HSE06 run on interstitial H near the interface of amorphous HfO2 on amorphous In2O3, 6.8 Å into the amorphous In2O3 from interface 2, bonded to 1 O at charge +1, bonded to 2 In at charge -1 (remark: one site in one model; a metastable level; not converged with the cell's size; its depth differs with its charge; this method missed its lab check; includes rebonding) finished: vertical level above valence band of amorphous In2O3 (charge -1 to 0) = 0.30 eV, relaxation energy after the vertical transition (charge -1 to 0) = 1.47 eV, mass-weighted displacement ΔQ between the charge states (0/-1) = 18.0 amu^½ Å